Simulation summary

With r2SCANh, we obtain for gold gallium oxide (AuGaO2) in P6_3/mmc, No. 194 a calculated least direct gap of 2.74 eV, a calculated band gap with spin-orbit coupling of 0.93 eV, a density of 10.39 g/cm³ and an energy above competing phases of 0 meV/atom.